Simulation summary

| compound | case | functional | remark | infrared intensity per cell for polarization perpendicular to the surface [km/mol] |
|---|---|---|---|---|
| α-cristobalite SiO2(101) with 4.9 single silanols per nm² | band of the Si-O stretch of O bonded to Hf and Si (mixed with the Hf-O stretch of O bonded to Hf and Si; one mode per cell) at the reacting site after the step O-HfI3* + H2O → O-HfI2(OH)* + HI (earlier: HfI4 binds at O-H and loses I as HI), 1.6 nm² cell | r2SCAN+rVV10 | not checked against measurements; the product may have lower forms | 400 |